formula  case  functional  remark  result
non-crystalline Ga-Zn oxide of metal composition Ga:Zn = 5:1  Ga atom (with a share of the trapped electrons; neighbours O at 1.87, 1.88 and 1.90 Å; nearest metal Ga at 2.46 Å; 1.63 Å from the defect) at an O vacancy (charge 0; the missing O was bonded to 3 Ga; nearest metals Ga at 1.5 Å, Ga at 1.6 Å, Ga at 2.1 Å, Ga at 3.6 Å and Ga at 3.7 Å)  r²SCAN  such values missed their lab check; a learned potential made the glass  ⁷¹Ga C_Q 22.7 MHz; EFG asymmetry parameter η 0.76
non-crystalline Ga-Zn oxide of metal composition Ga:Zn = 2:1  Ga atom (bonded to 5 O; 2.46 Å from the defect) at interstitial H (charge +1; as a hydroxyl; nearest metals Ga at 2.3 Å, Ga at 2.5 Å, Ga at 2.5 Å, Ga at 2.7 Å and Zn at 2.8 Å)  LAK on r2SCAN geometries  such values missed their lab check; a learned potential made the glass; includes a lasting rearrangement of the glass  ⁷¹Ga C_Q 14.1 MHz